| formula | symmetry | system | method | remark | result |
|---|---|---|---|---|---|
| TiNi2Ge | P63/mmc | on the lattice of ZrNi2Ge | LAK | - | average DOS within approximately ±0.2 eV of the Fermi level 0.822 states/eV per atom |
| Nb3MoRu2 | Cmmm | - | r2SCAN+SOC | - | average DOS within approximately ±0.2 eV of the Fermi level 0.675 states/eV per atom |
| SnGe9 | I-4m2 | - | r²SCAN | - | formation enthalpy 0.03 eV per atom |
| Y2TiMoO8 | I-4 | - | r²SCAN | - | volume per atom 12.1 Å^3/atom |
| Li2BaSiS4 | I-42m | - | GGA-PBEsol | - | elastic stiffness coefficient c13 29.66 GPa; elastic stiffness coefficient c33 60.55 GPa; elastic stiffness coefficient c44 21.83 GPa; ν_VRH 0.280; v_L (polycrystal) 5.028 km s⁻¹; polycrystalline transverse sound velocity 2.779 km s⁻¹ |
| BaTlS6I | P-6m2 | - | r2SCAN+rVV10 | doubtful | average DOS within approximately ±0.2 eV of the Fermi level 0.288 states/eV per atom |
| 1T-zirconium ditelluride | P-3m1 | ε_[11-20] = +2%, uniaxial | rVV10 | - | volume per atom 31.7 Å^3/atom |
| CsKRb2Li4Te4 | I4mm | - | GGA-PBEsol | - | polycrystalline transverse sound velocity 1.665 km s⁻¹; Debye temperature from elastic wave velocities 174.5 K |
| CsRbMg2P2 | P4mm | - | HSE | - | calculated E_gap 2.25 eV |
| Y3RuNi2 | P4/mmm | - | SevenNet-0 (machine-learned potential) | - | lowest optical phonon frequency at Γ (imaginary shown as negative) 53.93 cm-1 |
| Ba2TlSbO6 | I4/m | - | r²SCAN | doubtful: the cell is unstable against strain in DFT | elastic stiffness coefficient c44 5.13 GPa; ν_VRH 0.417 |
| Si4GeC3 | P-43m | (001) in-plane biaxial strain of +1.6%, no out-of-plane cell relaxation | r2SCAN+D3(BJ) | - | average DOS within approximately ±0.2 eV of the Fermi level 0.113 states/eV per atom; total energy per atom referenced to zero strain 7.661 meV atom⁻¹; average of the two in-plane principal stresses (tension taken as positive) 5.972 GPa |